Simulation summary

[PET-MAD-S 1.6 (machine-learned potential)] half-Heusler TaIrGe(110) surface, 8.4 Å thick: surface energy per unit area = 2.38 J/m2